| Crystal | Space group | Case | Functional | Energy of formation [eV per atom] | expt. |
|---|---|---|---|---|---|
| Cs4SnSeCl4 | C2/m | - | r2SCAN+rVV10 | -1.9 | - |
| EuWN2H | #123 | - | r²SCAN | -0.8 | - |
| LiCo2O4 | P2/m | - | r2SCAN+U | -1.4 | - |
| Ba2VO4 | #14 | - | r2SCAN+U | -3.0 | - |
| Cr2SbO6 | #4 | - | r2SCAN+U | -2.0 | - |
| Na3Li2Ni3N3 | #189 | - | r²SCAN | -0.3 | - |
| CsReCl5 | #123 | - | r2SCAN+rVV10 | -1.3 | - |
| MgFeNi2B2 | #171 | - | r²SCAN | -0.3 | - |
| Tl3PbCl5 | P41 | - | r2SCAN+rVV10 | -1.3 | - |
| Mn2Co2B | #72 | - | r²SCAN | -0.2 | - |
| TlCrO2 | #166 | - | r2SCAN+U | -1.6 | - |
| GdMg8Rh | #83 | - | r²SCAN | -0.1 | - |
| trogtalite (CoSe2) | - | - | r²SCAN | -0.3 | formation enthalpy -92.5 kJ/mol (298.15 K, from cell measurements at 343 to 431 K, electrochemical cell) |
| UMgSn | #129 | - | GGA-PBE | 0.1 | - |
| YAlTe3 | R3m | - | rev-vdW-DF2 | -0.9 | - |
| GeSb3AsTe4 | P3m1 | - | r2SCAN+D4 | -0.1 | - |
| NiB2O4 | #15 | - | r2SCAN+U | -2.3 | - |
| CrIr2Zn | #194 | - | r²SCAN | -0.2 | - |
| AuTeCl7 | P-1 | - | r2SCAN+D4 | -0.6 | - |
| Cu3AsS4 | #121 | - | HSE | -0.3 | Cu3AsS4 (phase not stated): formation enthalpy -172.2 kJ/mol (298 K, EMF) |
| NaAgO | Cmme | - | r²SCAN | -0.9 | - |
| Ti2MoB6 | #191 | - | r²SCAN | -0.9 | - |
| Sc2Ir5Ga3 | R-3m | no spin | GGA-PBE | -0.7 | - |
| La2Rh3Si5 | Ibam | - | r²SCAN | -1.0 | - |